Calculated properties

Formula & Symmetry & System & Theory & Electron affinity [eV] \\
\hline
ordered W$_{0.5}$Mo$_{0.5}$Se$_{2}$ & Pmmn, no. 59 & two-dimensional (2D) nanosheet, 2 layers & r2SCAN+rVV10 & 3.96 \\